Computed values

Task: estimate the rev-vdW-DF2 result for Ru(PhEt)(chd) adsorbed on Ru(0001) precovered with 7.5 NH per nm² (1.59 nm² cell, PhEt: ethylbenzene, chd: 1,3-cyclohexadiene).
Answer: total net Bader charge summed over the adsorbate atoms -0.05 e, work function change upon adsorption, ΔΦ 0.00 eV and upper end of the adsorbate's harmonic vibrational spectrum 3093 cm⁻¹

Q: What does r2SCAN+rVV10 give for tBuCOOH adsorbed on α-cristobalite SiO2(101) with 2.4 OSiMe3 and 2.4 OH per nm² (intact molecule, surface coverage 0.61 nm^-2) (remark: one of several forms of this termination; at best metastable, as a reacted form is lower in r2SCAN+rVV10)?
A: The q_ads (Bader, net) is -0.01 e and the adsorption-induced vacuum level shift is -0.14 eV.

Task: estimate the rev-vdW-DF2 result for MoO_ads on molybdenum (111).
Answer: total net Bader charge summed over the adsorbate atoms -0.62 e, adsorbate-induced work function change, one adsorbate per 1.2 nm² 0.29 eV and upper end of the adsorbate's harmonic vibrational spectrum 613 cm⁻¹